First-principles data

Formula	Symmetry	Functional	Remark	Mean electron mass [electron masses]
Pb6HgSe3Te4	R3m	r2SCAN meta-GGA	-	0.66
NaLi2Zr3Rh3Sn3	Imm2	WC	doubtful	2.34